DFT results

WO3 in non-crystalline form, reaction W-O + NH3 → W-NH2 + H-O of one molecule with one W-O bond, representative W–O bond, 1.7 Å long, attacked W 5-coordinated by O, leaving O 1-coordinated by W; rev-vdW-DF2 on r2SCAN+rVV10 geometries (remark: not checked against measurements; a learned potential made the glass; its cells are open ones, with large voids; the search is unsure in glasses with a metal); relative energy ΔE of the reactant complex (free gas + empty glass = 0): -1.17 eV
amorphous ZnSnO3, reaction Zn-O + H2O → Zn-OH + H-O of one molecule with one Zn-O bond, at one 2 Å bond picked for a low transition state, with the attacked Zn bonded to 4 O, and the leaving O to 2 Zn and 1 Sn at angles of 97° and 125° to the bond; PBE0-D3(BJ) on r2SCAN+rVV10 geometries (remark: not checked against measurements; a learned potential made the glass; other bonds change too; the search is unsure in glasses with a metal; includes a lasting rearrangement of the glass); relative energy ΔE of the reactant complex (free gas + empty glass = 0): -0.27 eV